First-principles data

Task: estimate the DFT-PBEsol result for trigonal Sn₃Ge₄C in P3m1 (at 3 GPa).
Answer: density of states within about 0.2 eV of the Fermi level 0.133 states/eV per atom

Q: What does AM05 give for trigonal ordered Si₀.₅Ge₀.₂₅Sn₀.₂₅ in P3m1 (-1% biaxial strain in the (10-10) plane) (remark: doubtful: the average over energy may be far from the value at the Fermi level itself, and can even change the other way)?
A: The density of states within about 0.2 eV of the Fermi level is 0.116 states/eV per atom.